Calculated properties

Within r2SCAN ΔSCF on r2SCAN+rVV10 geometries, a Ti atom (in C3H8O2Ti; bonded to 2 O, and to 2 O of the surface) of the adsorbed product of the step (O)2Ti(OiPr)2* + H2O → (O)2Ti(OH)(OiPr)* + iPrOH (earlier: Ti(OiPr)4 binds at O-H and loses OiPr as iPrOH, then the grafted group loses OiPr as iPrOH to another O-H) on hydroxylated anatase TiO2(001) slab with 4.7 terminally bound OH per nm² of surface (coverage 0.78 per nm²) (remark: not checked against measurements; the real surface's full reconstruction is left out; the product may have lower forms; less sure for a transition metal in a compound) is found to have a core-level Ti 2p3/2 binding-energy shift (relative to Ti bonded to 4 O in gaseous Ti(OiPr)4) of 0.48 eV, an initial-state part of the Ti 2p3/2 shift (relative to Ti bonded to 4 O in gaseous Ti(OiPr)4) of 1.38 eV and a final-state (screening) part of the Ti 2p3/2 shift (relative to Ti bonded to 4 O in gaseous Ti(OiPr)4) of -0.90 eV.